crystal & space group & system & functional & remark & result \\
\hline
AlGaS$_3$ & Cmc2$_1$, #36 & - & HSE06+D3 & - & volume 19.7 Å^3/atom \\
ferroelectric TaLiO$_3$ & - & point defect Se$_\text{Li}$, on 1 of 8 sublattice sites & DFT-r2SCAN & - & unit-cell parameter a 5.240 Å; mean dopant-site bond length (CN = 6) 2.524 Å; ΔV$_{atom}$/V$_{atom}$ 3.295 % \\
TiLi$_2$F$_6$ & P$\bar{3}$1m, #162 & - & DFT (LDA) & - & theoretical largest spacing between adjacent energy levels near the Fermi level 4.692 eV; theoretical HOMO-LUMO gap 4.692 eV \\
InPdCa & P31m, #157 & - & DFT-HSE06 & - & density of states within about 0.4 eV of the Fermi energy 0.409 states/eV per atom \\
Ta$_3$Hf$_2$Si$_4$ & P2$_1$/c, #14 & - & DFT-r2SCAN & - & unit-cell parameter a 6.822 Å; lattice parameter b 6.817 Å; c 6.663 Å; density ρ 11.50 g/cc; mean nearest-neighbour distance 2.553 Å; lattice parameter β (conventional cell) 109.4 deg \\
VMo2B2 & P4/mbm & (101) surface, 8.2 Å film & r2SCAN+SOC & - & work function φ 3.90 eV \\
AlKRbF$_5$ & Pmmm, #47 & point defect Tl$_\text{K}$, on 1 of 4 sublattice sites & DFT-HSE06 & doubtful: it includes the strain energy of another functional's geometry & substitution energy E$_{sub}$ 2.40 eV \\
(111) PdRb$_2$F$_6$ surface & Fm$\bar{3}$m, #225 & film thickness 19.8 Å & DFT-PBEsol & - & theoretical E$_g$ (direct) 2.299 eV \\